{"compound": "non-crystalline Hf0.51Al0.38Zr0.11O1.81", "method": "r2SCAN+rVV10", "remark": "a learned potential made the glass", "volumetric mass density [g cm⁻³]": 7.061, "Young's modulus [GPa]": 160, "average cation coordination number": 5.78, "mean bond length [angstrom]": 2.022, "per-atom formation energy [eV atom⁻¹]": -3.54}
{"compound": "a-Hf28W72", "method": "r²SCAN", "remark": "a learned potential made the glass", "volumetric mass density [g cm⁻³]": 16.85, "mean coordination number": 12.8, "mean bond length [angstrom]": 2.965, "per-atom formation energy [eV atom⁻¹]": 0.277}
{"compound": "non-crystalline Si0.93Sr0.07OxNy (N/(N+O) = 0.67)", "method": "r2SCAN+rVV10", "remark": "a learned potential made the glass", "volumetric mass density [g cm⁻³]": 3.065, "Young's modulus [GPa]": 184, "average cation coordination number": 4.27, "mean bond length [angstrom]": 1.842, "per-atom formation energy [eV atom⁻¹]": -1.65}
{"compound": "non-crystalline Sn0.51In0.29Si0.2O1.855", "method": "r2SCAN+rVV10", "remark": "a learned potential made the glass", "volumetric mass density [g cm⁻³]": 5.788, "Young's modulus [GPa]": 107, "average cation coordination number": 5.34, "mean bond length [angstrom]": 2.025, "per-atom formation energy [eV atom⁻¹]": -1.99}
{"compound": "amorphous Ta85Ge15 oxide", "method": "r2SCAN+rVV10", "remark": "a learned potential made the glass", "volumetric mass density [g cm⁻³]": 6.976, "Young's modulus [GPa]": 86.5, "average cation coordination number": 5.36, "mean bond length [angstrom]": 1.924, "per-atom formation energy [eV atom⁻¹]": -2.85}
{"compound": "amorphous Ti61Al39 oxide", "method": "r2SCAN+rVV10", "remark": "a learned potential made the glass", "volumetric mass density [g cm⁻³]": 3.734, "Young's modulus [GPa]": 143, "average cation coordination number": 5.30, "mean bond length [angstrom]": 1.900, "per-atom formation energy [eV atom⁻¹]": -3.27}
{"compound": "non-crystalline Ga6Ge11Se17Te66", "method": "r2SCAN+rVV10", "remark": "a learned potential made the glass", "volumetric mass density [g cm⁻³]": 5.300, "Young's modulus [GPa]": 20.2, "mean coordination number": 2.49, "mean bond length [angstrom]": 2.652, "per-atom formation energy [eV atom⁻¹]": -0.0313}
{"compound": "a-Co68Nb18Sc14", "method": "r²SCAN", "remark": "a learned potential made the glass", "volumetric mass density [g cm⁻³]": 7.726, "mean coordination number": 12.4, "mean bond length [angstrom]": 2.684, "per-atom formation energy [eV atom⁻¹]": 0.0104}
{"compound": "non-crystalline Si0.74Mg0.21Ge0.05O1.79", "method": "r2SCAN+rVV10", "remark": "a learned potential made the glass", "volumetric mass density [g cm⁻³]": 2.504, "Young's modulus [GPa]": 69.9, "average cation coordination number": 4.13, "mean bond length [angstrom]": 1.724, "per-atom formation energy [eV atom⁻¹]": -2.89}
{"compound": "non-crystalline Si0.69Al0.31OxNy (N/(N+O) = 0.12)", "method": "a learned potential", "volumetric mass density [g cm⁻³]": 2.482, "total atomic number density [atoms/nm³]": 74.26, "average cation coordination number": 4.057}
{"compound": "non-crystalline Si0.84Al0.16OxNy (N/(N+O) = 0.6)", "method": "r2SCAN+rVV10", "remark": "a learned potential made the glass", "volumetric mass density [g cm⁻³]": 2.905, "Young's modulus [GPa]": 186, "average cation coordination number": 4.05, "mean bond length [angstrom]": 1.729, "per-atom formation energy [eV atom⁻¹]": -1.77}
{"compound": "a-B19Co29Fe33Nb19", "method": "r²SCAN", "remark": "a learned potential made the glass", "volumetric mass density [g cm⁻³]": 8.004, "mean coordination number": 12.1, "mean bond length [angstrom]": 2.533, "per-atom formation energy [eV atom⁻¹]": -0.0175}